Simulation summary

Task: estimate the r2SCAN+rVV10 result for InPb3Te4 [#225].
Answer: magnetic moment per atom 0.00 μB per atom

Task: estimate the r2SCAN+U result for MgO6TiW [#102].
Answer: magnetic moment per atom 0.00 μB per atom

Q: What does r²SCAN give for NiPdSi [P-62m]?
A: The magnetic moment per atom is 0.00 μB per atom.

Q: What does r²SCAN give for CN2Ta2W [#38]?
A: The magnetic moment per atom is 0.00 μB per atom.

Q: What does r²SCAN give for AgCdPd2 [#139]?
A: The magnetic moment per atom is 0.00 μB per atom.

Task: estimate the r2SCAN+U result for Mo2O3 [#163].
Answer: magnetic moment per atom 0.00 μB per atom

Q: What does r2SCAN+rVV10 give for Bi3In4Tl [#140]?
A: The magnetic moment per atom is 0.00 μB per atom.

Q: What does r²SCAN give for Co4Ni4Pt [#139]?
A: The magnetic moment per atom is 1.19 μB per atom.

Q: What does r²SCAN give for AgAs3Hg2O12Sr2 [#142]?
A: The magnetic moment per atom is 0.00 μB per atom.

Task: estimate the r²SCAN result for H4Si3 [#11].
Answer: magnetic moment per atom 0.00 μB per atom

Q: What does r²SCAN give for Dy6LiO12V [#8] (remark: 4f moments left out)?
A: The magnetic moment per atom is 0.00 μB per atom.

Q: What does r²SCAN give for BeB4S7 [C2]?
A: The magnetic moment per atom is 0.00 μB per atom.